[DFT (r2SCAN)] monoclinic Ga₂O₃, technetium substitutional on gallium, Ga site with O coordination number 6 and average bond distance 2.00 Å, supercell moment 3 μB for charge +1, 2 μB for charge 0 (remark: the host also self-traps holes; such energies were too low in their lab check): vertical emission energy if radiative (hole capture at charge 0) = 2.10 eV
[HISS] beta-silicon nitride (#176), Sb substitutional on N (SbN), 3-fold Si-coordinated N site, mean distance 1.74 Å, total magnetic moment 0 μB for q = +4 and 1 μB for q = +3 (remark: it has rearranged away from the named sites; an unsure charge correction; such values missed their lab check): vertical emission energy if radiative (electron capture at charge +4) = 5.22 eV, vertical photoionization energy (hole release from charge +4) = 1.41 eV
[DFT (r2SCAN)] monoclinic HfO2 (P21/c), interstitial Hf, net spin 0 μB at charge +2 and 1 μB at charge +1 (remark: a lower electronic state was found; such energies were too low in their lab check): vertical emission energy if radiative (electron capture at charge +2) = 0.37 eV, vertical photoionization energy (electron release from charge +1) = 1.90 eV
[HISS] alpha-germanium, complex formed by a substitutional Bi impurity and a single vacancy (BiGe–VGe), total spin moment of 2 μB in the -1 charge state and 1 μB in the -2 charge state (remark: the spin is unsure; such values missed their lab check): vertical emission energy if radiative (electron capture at charge -1) = 0.35 eV, vertical photoionization energy (electron release from charge -2) = 0.57 eV, vertical emission energy if radiative (hole capture at charge -2) = 0.49 eV, vertical photoionization energy (hole release from charge -1) = 0.71 eV
[hybrid DFT (HSE06)] wurtzite GaN (P63mc), Si on N's site, net spin 1 μB at charge +2 and 2 μB at charge +1, in a metastable form at charge +1 (remark: it has rearranged away from the named sites; one charge is never the lowest (negative U); the same atoms are lower as another defect; such energies were too low in their lab check): vertical emission energy if radiative (electron capture at charge +2) = 0.10 eV, vertical photoionization energy (electron release from charge +1) = 1.54 eV, vertical emission energy if radiative (hole capture at charge +1) = 1.67 eV, vertical photoionization energy (hole release from charge +2) = 3.11 eV
[HISS] 4H-silicon carbide, Ti interstitial (Tiᵢ), total spin moment of 0 μB in the +4 charge state and 1 μB in the +3 charge state (remark: an unsure charge correction; such values missed their lab check): vertical emission energy if radiative (electron capture at charge +4) = 2.94 eV, vertical photoionization energy (hole release from charge +4) = 0.74 eV
[HISS] wurtzite ZnO (P63mc), vacancy of Zn, net spin 2 μB at charge 0 and 1 μB at charge -1 (remark: such values missed their lab check): vertical emission energy if radiative (electron capture at charge 0) = 1.11 eV, vertical photoionization energy (electron release from charge -1) = 3.10 eV, vertical emission energy if radiative (hole capture at charge -1) = 0.36 eV, vertical photoionization energy (hole release from charge 0) = 2.35 eV
[hybrid DFT (HSE06)] c-silicon, As interstitial (Asᵢ), total spin moment of 0 μB in the +1 charge state and 1 μB in the 0 charge state (remark: such energies were too low in their lab check): vertical emission energy if radiative (electron capture at charge +1) = 0.44 eV, vertical photoionization energy (electron release from charge 0) = 1.05 eV, vertical emission energy if radiative (hole capture at charge 0) = 0.09 eV, vertical photoionization energy (hole release from charge +1) = 0.70 eV